Crystal; Space group; System; Method; Remark; Result
Cu3Au-type TiPt3; -; indium atom occupying a platinum lattice site (In_Pt), with 16.7% indium; HSE06; doubtful: the average over energy may be far from the value at the Fermi level itself, and can even change the other way; N(E) within ~0.4 eV of EF 0.632 states/eV per atom
TaCoAl5; P4/mmm, no. 123; neutral antisite tantalum on the aluminum sublattice (Ta_Al) (12-fold site), 28-atom simulation cell; HSE12s; -; N(E) within ~0.4 eV of EF 0.365 states/eV per atom
ZrFe3B2; P6/mmm; N substituting for B, 1 in 12; PBEsol; -; "N(E) within ~0.4 eV of EF 0.853 states/eV per atom; spin polarization ratio near the Fermi energy -31.86 %; net spin magnetization integrated over the cell 12.5 Bohr magnetons; max. atomic spin moment ms 0.838 Bohr magnetons"
SrPdCuGe2; I-4m2, no. 119; indium atom occupying a germanium lattice site (In_Ge), substituted fraction x = 1/10; PBEsol; -; N(E) within ~0.4 eV of EF 0.436 states/eV per atom